C38H22 (space group P21/c) (at 0.5 GPa) was studied in LDA, where its hole eff. mass (directional harmonic avg.) equals 2.794 m_e. Within r2SCAN, orthorhombic Na3ClI2 (space group Imm2) is found to have an enthalpy of formation of -1.67 eV/atom. triclinic C6H2B2Cl2Se4 (space group P-1) was studied in BEEF-vdW (remark: doubtful), where its hole eff. mass (directional harmonic avg.) equals 3.170 m_e. alpha-PbO (space group P4/nmm) (strained +4.5% in shear between [100] and [001]) was studied in TASK, where its hole eff. mass (directional harmonic avg.) equals 2.570 m_e.